According to r2SCAN, β-Ga2O3 (C2/m) with 8.33% Nb occupancy of the Ga sublattice (N_Nb = 3.2×10²¹ cm⁻³) (periodic array of neutral dopants, site beside 6 O, at the undoped r2SCAN lattice, site symmetry m) (remark: not checked against measurements) has a mean nearest-neighbor distance of Nb of 2.104 Å, a shortest nearest-neighbor distance of Nb of 2.016 Å, a longest nearest-neighbor distance of Nb of 2.170 Å, a displacement of Nb from the lattice site of 0.04 Å, a magnetic moment per dopant of 1.82 μB and a mean nearest-neighbor distance of the replaced atom in the undoped host of 1.998 Å.